compound; symmetry; functional; result
yttrium oxide bromide; P4/nmm, tetragonal; r²SCAN; "D_calc 4.85 g/cm³; signed distance to the hull of all other phases (positive above) -91 meV/atom; cohesive energy per atom 6.00 eV/atom"
MgSi2B6; R3m, rhombohedral; r²SCAN; magnetic moment 0.0 μB/atom